HSE12s run on Ti3MoRh2 [P4/mmm], (110) surface, 8.8 Å film (remark: doubtful: it includes the strain energy of another functional's geometry) finished: surface energy = 2.34 J m-2
HSE06 run on La4YGa5 intermetallic [P4/mmm, no. 123], (101) surface, film 14.4 angstroms in thickness (remark: doubtful: it includes the strain energy of another functional's geometry) finished: surface energy = 1.20 J m-2
MACE-MPA-0 (machine-learned potential) run on vanadium tungsten boride V2WB6 [P6/mmm, no. 191], (10-10) surface, film 13.6 angstroms in thickness finished: surface energy = 3.04 J m-2
PBEsol run on Sr2CN2F2 [P-3m1], (11-20) surface, 10.0 Å film finished: surface energy = 0.57 J m-2
HSE06 run on NbW4 intermetallic [C2/m, no. 12], (110) surface, film 4.2 angstroms in thickness (remark: doubtful: it includes the strain energy of another functional's geometry) finished: surface energy = 3.70 J m-2
PBEsol run on Pt3Ni5 [P4/mmm], (110) surface, 3.8 Å film finished: surface energy = 2.44 J m-2
PET-MAD-S 1.6 (machine-learned potential) run on Pt5Al intermetallic [Cmmm, no. 65], (010) surface, film 5.8 angstroms in thickness finished: surface energy = 1.84 J m-2
HSE06 run on scandium silicide Sc2Si3 [Fdd2, no. 43], (100) surface, film 6.7 angstroms in thickness (remark: doubtful: it includes the strain energy of another functional's geometry) finished: surface energy = 1.14 J m-2
MACE-MPA-0 (machine-learned potential) run on cadmium zinc selenide CdZnSe2 [R3m, no. 160], (11-20) surface, film 4.1 angstroms in thickness finished: surface energy = 0.20 J m-2
r2SCAN run on Mg3Se2Te(010) slab [Cc, no. 9], film 13.0 angstroms in thickness finished: surface energy = 0.45 J m-2
MACE-MPA-0+D3(BJ) (machine-learned potential) run on Mg2Zn3S4Te(11-20) slab [R3m, no. 160], film 7.9 angstroms in thickness finished: surface energy = 0.49 J m-2
HISS run on Ba4CaAg intermetallic [P4/mmm, no. 123], (110) surface, film 11.6 angstroms in thickness (remark: doubtful: it includes the strain energy of another functional's geometry) finished: surface energy = 0.32 J m-2
HSE06 run on HfO2 [Pmn21], (100) surface, 6.8 Å film finished: surface energy = 1.65 J m-2
HSE06 run on FeCo3Ni8 intermetallic [P-31m, no. 162], (10-10) surface, film 7.4 angstroms in thickness (remark: doubtful: it includes the strain energy of another functional's geometry) finished: surface energy = 1.73 J m-2
MACE-MPA-0 (machine-learned potential) run on YNi2Ga [P63/mmc], (10-10) surface, 10.6 Å film finished: surface energy = 1.68 J m-2
LDA run on CdHg4S2Se3(100) slab [Imm2, no. 44], film 8.5 angstroms in thickness (remark: doubtful: it includes the strain energy of another functional's geometry) finished: surface energy = 0.33 J m-2
PET-OMat-S (machine-learned potential) run on Pt3Ni7 intermetallic [Pmm2, no. 25], (110) surface, film 4.2 angstroms in thickness finished: surface energy = 1.78 J m-2
LDA run on Ti3Al [Pmmn], (100) surface, 9.2 Å film (remark: doubtful: it includes the strain energy of another functional's geometry) finished: surface energy = 2.10 J m-2
LDA run on Ti3InAl2 [P4/mmm], (110) surface, 8.1 Å film (remark: doubtful: it includes the strain energy of another functional's geometry) finished: surface energy = 1.79 J m-2
HSEsol run on Cd2P3I [C2/c], (010) surface, 9.3 Å film (remark: doubtful: it includes the strain energy of another functional's geometry) finished: surface energy = 0.81 J m-2
TM run on LaIrSbO [P4/nmm], (100) surface, 8.4 Å film (remark: doubtful: it includes the strain energy of another functional's geometry) finished: surface energy = 1.21 J m-2
PBEsol run on NiYb [Pnma], (010) surface, 5.8 Å film (remark: doubtful) finished: surface energy = 1.36 J m-2
PET-OMat-S (machine-learned potential) run on purple plague (AuAl2) [Fm-3m], (311) surface, 5.4 Å film finished: surface energy = 1.28 J m-2
HSE06 run on KNO2 [P21/c], (001) surface, 6.7 Å film finished: surface energy = 0.10 J m-2
r²SCAN+SOC run on Cd4HgSeTe4(100) slab [Imm2, no. 44], film 6.8 angstroms in thickness (remark: doubtful: it includes the strain energy of another functional's geometry) finished: surface energy = 0.27 J m-2
r²SCAN+rVV10 run on zirconium iron aluminum silicide Zr3FeAl3Si2 [P-62m, no. 189], (10-10) surface, film 17.1 angstroms in thickness finished: surface energy = 1.79 J m-2
HSE06 run on iridium rhodium zinc silicide IrRhZnSi [F-43m, no. 216], (110) surface, film 8.4 angstroms in thickness (remark: doubtful: it includes the strain energy of another functional's geometry) finished: surface energy = 1.44 J m-2
r2SCAN run on Pd2AuIn2 intermetallic [P4/mbm, no. 127], (100) surface, film 11.1 angstroms in thickness finished: surface energy = 1.22 J m-2
LDA run on ferruccite (NaBF4) [Cmcm], (100) surface, 6.8 Å film (remark: doubtful: it includes the strain energy of another functional's geometry) finished: surface energy = 0.19 J m-2
HSE06 run on V5Ir intermetallic [Cmmm, no. 65], (100) surface, film 6.4 angstroms in thickness (remark: doubtful: it includes the strain energy of another functional's geometry) finished: surface energy = 3.08 J m-2
optPBE-vdW run on Ru2Pt2NiAl5 intermetallic [P4/mmm, no. 123], (110) surface, film 4.3 angstroms in thickness (remark: doubtful: it includes the strain energy of another functional's geometry) finished: surface energy = 1.77 J m-2
HISS run on Ta4FeCo intermetallic [I422, no. 97], (100) surface, film 6.0 angstroms in thickness (remark: doubtful: it includes the strain energy of another functional's geometry) finished: surface energy = 3.27 J m-2